We ran DFT (PBEsol) on FeCo4 in P-3m1 and found that its near-Fermi-level density of states (DOS, window half-width ≈ 0.2 eV) is 1.036 states/eV per atom, its spin polarization near the Fermi level is -40.95 %, its Hill shear modulus is 83.00 GPa, its modulus of elasticity (Hill average) is 220.1 GPa, its C11 is 351.4 GPa and its C12 is 196.2 GPa.

When the (110) surface of Ba3Mg4La in P4/mmm (14.6 Å film) is calculated with hybrid DFT (HSE06), the near-Fermi-level density of states (DOS, window half-width ≈ 0.2 eV) is 0.911 states/eV per atom.

We ran vdW-DF3-opt1 on the (110) surface of Zr4Al in I4/m (19.8 Å film) and found that its near-Fermi-level density of states (DOS, window half-width ≈ 0.2 eV) is 1.387 states/eV per atom.

We ran r²SCAN+SOC on Nb3W2Mo2(10-11) surface in R-3m (t_film = 11.5 Å) and found that its near-Fermi-level density of states (DOS, window half-width ≈ 0.2 eV) is 0.793 states/eV per atom.

When CaYRh2(110) surface in P4/mmm (t_film = 7.1 Å) is calculated with DFT (LDA), the near-Fermi-level density of states (DOS, window half-width ≈ 0.2 eV) is 0.751 states/eV per atom.

We ran hybrid DFT (HSE06) on Sc5PdGa4(110) surface in P4/mmm (t_film = 7.0 Å) and found that its near-Fermi-level density of states (DOS, window half-width ≈ 0.2 eV) is 0.764 states/eV per atom.

When TiVAl2(100) surface in I4/mmm (t_film = 7.7 Å) is calculated with DFT (PBEsol), the near-Fermi-level density of states (DOS, window half-width ≈ 0.2 eV) is 0.748 states/eV per atom.

We ran WC on AuAsTe(001) surface in C2/m (t_film = 11.8 Å) (remark: doubtful) and found that its near-Fermi-level density of states (DOS, window half-width ≈ 0.2 eV) is 0.354 states/eV per atom.

When Nb5Cu(110) surface in P4/mmm (t_film = 4.7 Å) is calculated with GAM, the near-Fermi-level density of states (DOS, window half-width ≈ 0.2 eV) is 1.377 states/eV per atom.

We ran DFT (PBEsol) on Ba2La4Sb3O2(101) surface in I4/mmm (t_film = 14.5 Å) and found that its near-Fermi-level density of states (DOS, window half-width ≈ 0.2 eV) is 0.665 states/eV per atom.

We ran HISS on IrZn2Ge(0001) surface in P63/mmc (t_film = 12.3 Å) and found that its near-Fermi-level density of states (DOS, window half-width ≈ 0.2 eV) is 0.156 states/eV per atom.

When a (001) film of Ti3Ni (about 8 Å thick, with Cu for the outermost Ni) is calculated with DFT (PBEsol), the near-Fermi-level density of states (DOS, window half-width ≈ 0.2 eV) is 1.519 states/eV per atom.

When MnNi3Zn2(10-10) surface in P-3m1 (t_film = 3.5 Å) is calculated with HSE12, the near-Fermi-level density of states (DOS, window half-width ≈ 0.2 eV) is 0.188 states/eV per atom and the spin polarization near the Fermi level is -1.84 %.

When WFePt2(110) surface in P4/mmm (t_film = 3.8 Å) is calculated with HSEsol (remark: doubtful: the run may have ended in a false, metastable or unconverged electronic or spin state), the near-Fermi-level density of states (DOS, window half-width ≈ 0.2 eV) is 0.425 states/eV per atom, the spin polarization near the Fermi level is -21.15 % and the largest local spin magnetic moment μ_spin is 3.617 Bohr magnetons.

When In5PAs4 in I4/mmm is calculated with hybrid DFT (HSE06), the near-Fermi-level density of states (DOS, window half-width ≈ 0.2 eV) is 0.453 states/eV per atom.

When CaIn3Bi2(001) surface in C2/c (t_film = 13.2 Å) is calculated with WC, the near-Fermi-level density of states (DOS, window half-width ≈ 0.2 eV) is 0.374 states/eV per atom.

We ran N12 on Nb2CuC MAX phase and found that its near-Fermi-level density of states (DOS, window half-width ≈ 0.2 eV) is 0.748 states/eV per atom.

We ran DFT (PBEsol) on a thin film exposing the (10-10) face of La6GaSb2 (roughly 15 angstroms thick, using the ordered phase's crystallographic axes, outermost lanthanum atoms replaced by lutetium) and found that its near-Fermi-level density of states (DOS, window half-width ≈ 0.2 eV) is 1.404 states/eV per atom.

We ran r²SCAN+SOC on Ag2In(010) surface in Pnma (t_film = 6.3 Å) (remark: doubtful) and found that its near-Fermi-level density of states (DOS, window half-width ≈ 0.2 eV) is 0.347 states/eV per atom.

We ran HISS on TiPt5(100) surface in Cmmm (t_film = 7.7 Å) and found that its near-Fermi-level density of states (DOS, window half-width ≈ 0.2 eV) is 0.582 states/eV per atom.

We ran PBEsol+U on a (010) film of Zr2O (about 8 Å thick) and found that its near-Fermi-level density of states (DOS, window half-width ≈ 0.2 eV) is 1.210 states/eV per atom.

We ran DFT (LDA) on the (010) surface of CaYO4 in Cm (3.7 Å film) and found that its near-Fermi-level density of states (DOS, window half-width ≈ 0.2 eV) is 1.155 states/eV per atom.

We ran DFT (PBEsol) on a thin film exposing the (11-20) face of TiCoAl2 (around 8 Å in thickness, indices relative to the ordered structure's axes) and found that its near-Fermi-level density of states (DOS, window half-width ≈ 0.2 eV) is 1.021 states/eV per atom, its spin polarization near the Fermi level is -14.87 % and its largest local spin magnetic moment μ_spin is 1.042 Bohr magnetons.

We ran vdW-DF-cx on Mg5Rh6Sn(010) surface in Cmmm (t_film = 6.6 Å) (remark: doubtful) and found that its near-Fermi-level density of states (DOS, window half-width ≈ 0.2 eV) is 0.767 states/eV per atom.